DFT results

compound	space group	method	shear modulus [GPa]	Young's modulus [GPa]
double perovskite Sr2CuTeO6	-	r²SCAN+U+rVV10	57	152
YMn8Ga4	No. 119	r²SCAN	57	127
Sc2(SeO3)3	No. 176	r²SCAN	13	31
MgNi3Ga2	P63/mmc	r²SCAN	69	177
Sc2Tc3Fe	No. 194	r²SCAN	55	149
Hf2Ti3Ge4	No. 14	r²SCAN	93	229
Ga2Si2O7	No. 15	r²SCAN	72	182
RbNaS	No. 129	r²SCAN	13	33
K2PdF5	No. 123	r²SCAN+rVV10	11	30
scheelite-type ScVO4	I41/a	r²SCAN	52	142
Th2Zn17-type Sm2Fe15Al2	-	r²SCAN	63	161
SrNiSi3	No. 107	r²SCAN	62.8	155